Computed values

| Crystal | Space group | System | Theory | Remark | ΔE_sub [eV] |
|---|---|---|---|---|---|
| KNaTa2O6 (potassium sodium tantalum oxide) | Fm-3m | Li_Na defect, sublattice concentration 1/4 | MACE-MPA-0+D3(BJ) (machine-learned potential) | - | 0.15 |
| TiTaAl2 intermetallic | P4/mmm | Zn_Al defect, sublattice concentration 1/16 | BEEF-vdW | - | 0.56 |
| LaPtBN | P4/nmm | Y_La defect, sublattice concentration 1/8 | DFT (r2SCAN) | - | -0.05 |
| pyrite-type lead dioxide | - | Pt_Pb defect, sublattice concentration 1/8 | r2SCAN+rVV10 | - | 1.23 |
| Pd7GaAs2Te2 | I4/mmm | Se_Te defect, sublattice concentration 1/4 | AM05 | doubtful: it includes the strain energy of another functional's geometry | 0.17 |
| CrCuAl | P4/nmm | Ga substituting for Al, 1 in 8 | hybrid DFT (HSE06) | - | 0.32 |
| InGa4BP6 | P3m1 | Ge_P defect (site 5 of 6), sublattice concentration 1/24 | hybrid DFT (HSE06) | doubtful: it includes the strain energy of another functional's geometry | 2.09 |
| Sc2VRh5B2 | P4/mbm | Mo substituting for V, 1 in 4 | r2SCAN+rVV10 | doubtful: it includes the strain energy of another functional's geometry | 1.35 |
| AlH3 | Cmcm | Ge substituting for Al (site 1 of 2), 1 in 18 | hybrid DFT (HSE06) | doubtful: it includes the strain energy of another functional's geometry | 3.23 |
| Mg3HgSe4 (magnesium mercury selenide) | P-43m | As_Se defect, sublattice concentration 1/16 | hybrid DFT (HSE06) | doubtful: it includes the strain energy of another functional's geometry | 3.12 |
| yttrium hexaboride | Pm-3m | Na_Y defect, sublattice concentration 1/8 | SevenNet-0 (machine-learned potential) | - | 1.14 |
| MoPt2-type WPt2 | - | Mg_W defect, sublattice concentration 1/9 | hybrid DFT (HSE06) | - | -0.68 |
| Pb8SSe6Te | Cmmm | Sb_Se defect (site 2 of 2), sublattice concentration 1/12 | MS-PBEl | doubtful: it includes the strain energy of another functional's geometry | 1.71 |
| TiAl2 | Cmmm | Si substituting for Al (site 1 of 3), 1 in 24 | rMS-RPBEl | doubtful: it includes the strain energy of another functional's geometry | -0.02 |
| MgPt5Ga intermetallic | P4/mmm | As_Ga defect, sublattice concentration 1/4 | hybrid DFT (HSE06) | - | -0.34 |
| HfTiAsP | P-3m1 | Sb_As defect, sublattice concentration 1/8 | DFT (r2SCAN) | - | 1.16 |